Calculated properties

At the HSEsol level, Ag4CuCd7In4Se15I (P1, No. 1) shows a heat of formation of -0.59 eV per atom.
According to DFT (r2SCAN), CdBe4Te5 (C2, No. 5) has an ε∞ (r2SCAN) of 7.13.
At the r²SCAN+U level, Cu2Ni2Mo3O12 (C2/c) shows a cell volume per atom of 13.4 Å³/atom.
At the DFT (r2SCAN) level, EuIn2Ga8HfF36 (C2, No. 5) shows a cell volume per atom of 13.0 Å³/atom.
According to DFT (r2SCAN), Ta2ReGe (P4/nmm) has a heat of formation of -0.27 eV per atom.
At the DFT (r2SCAN) level, BaCa3La6Sc4Mg6Ge10H6 (P4mm) shows a heat of formation of -0.76 eV per atom.
At the DFT (r2SCAN) level, bismuth vanadate (BiVO4) (P3212, No. 153) shows a heat of formation of -2.02 eV per atom.
According to DFT (r2SCAN), Ti2AsSe2 (R-3m, No. 166) has a K0 of 38 GPa.
At the DFT (r2SCAN) level, Ba9MnSn9Ge8 (R3m, No. 160) shows a calculated density of 5.63 g/cc, a formation energy ΔEcp relative to the most competing phases of 52 meV atom⁻¹ and a cohesive energy Ec of 3.63 eV per atom.
According to DD-r²SCANH with spin-orbit coupling, Os4ZnGa6Si (P2, No. 3) has a DD-r2SCANH minimum direct gap minus fundamental gap of 0.00 eV.
At the G0W0 with spin-orbit coupling level, K4Ta2Se9 (P-1, No. 2) shows a theoretical Eg of 2.87 eV.
At the DFT-PBEsol level, Zr3Ta2BeGa3 (P63/mcm) shows a total magnetic moment per atom of 0.00 μB/atom.